With DFT (r2SCAN), we obtain for Mo₂Si₃C₅ (R3m, #160) (+2% biaxial strain in the (0001) plane) a lattice constant a of 3.170 Å, a lattice constant c of 40.00 Å, a density of 4.810 g/cm³, a mean distance to the nearest neighbour of 1.936 Å, a shortest distance from C to its first shell of neighbours of 1.897 Å and a longest distance from C to its first shell of neighbours of 2.115 Å.

Calculations on CuGa₂AsS₂ (I4̄m2, #119) with hybrid DFT (HSE06) yield a lattice constant a of 3.857 Å, a lattice constant c of 16.36 Å, a density of 4.668 g/cm³ and a mean distance to the nearest neighbour of 2.349 Å.